Simulation summary

RbYTe2 in P6_3/mmc was studied in r2SCAN with spin–orbit coupling, where its σ/τ (undoped, 900 K) equals 0.0017 ×10¹⁸ per Ω m s.
Sr2Mg2As3 in C2/m was studied in r2SCAN with spin–orbit coupling (remark: The undoped crystal's own electrons and holes change the coefficient by 10 μV/K or more up to 10¹⁸ per cm³ at 600 K and up to 10¹⁹ at 900 K, and the second set's often at heavier doping and lower temperature too. Those values hang on the gap, and on giving electrons and holes the same relaxation time. r2SCAN usually makes a gap too narrow. HSE06 gives these bands a gap of 1.00 eV), where its σ/τ (undoped, 600 K) equals 0.0083 ×10¹⁸ per Ω m s and its σ/τ (undoped, 900 K) equals 0.12 ×10¹⁸ per Ω m s.
Within r2SCAN with spin–orbit coupling, Nb2FePdSn2 in I-42d (remark: The undoped crystal's own electrons and holes change the coefficient by 10 μV/K or more up to 10¹⁹ per cm³ at 600 K and up to 10²⁰ at 900 K, and the second set's often at heavier doping and lower temperature too. Those values, of which some even have their sign reversed, hang on the gap, and on giving electrons and holes the same relaxation time. HSE06 gives these bands a gap of 0.81 eV) is found to have a conductivity-to-relaxation-time ratio (undoped, a direction, 600 K) of 0.035 ×10¹⁸ per Ω m s, a conductivity-to-relaxation-time ratio (undoped, a direction, 900 K) of 0.50 ×10¹⁸ per Ω m s, an intrinsic σ/τ along c at 600 K of 0.013 ×10¹⁸ per Ω m s and an intrinsic σ/τ along c at 900 K of 0.20 ×10¹⁸ per Ω m s.
TlAgS in Pnma was studied in r2SCAN with spin–orbit coupling (remark: The undoped crystal's own electrons and holes change the coefficient by 10 μV/K or more up to 10¹⁸ per cm³ at 600 K and up to 10¹⁹ at 900 K, and the second set's often at heavier doping and lower temperature too. Those values, of which some even have their sign reversed, hang on the gap, and on giving electrons and holes the same relaxation time. r2SCAN usually makes a gap too narrow. HSE06 gives these bands a gap of 0.98 eV), where its intrinsic σ/τ along c at 300 K equals 4.4e-05 ×10¹⁸ per Ω m s, its intrinsic σ/τ along c at 600 K equals 0.024 ×10¹⁸ per Ω m s and its intrinsic σ/τ along c at 900 K equals 0.25 ×10¹⁸ per Ω m s.